Formula; Symmetry; Method; Remark; Atomic volume [Å^3/atom]
MgLi2SbS4; I-42m; vdW-DF3-opt1; -; 22.4
Ti3In2; R-3m; r2SCAN; doubtful; 18.9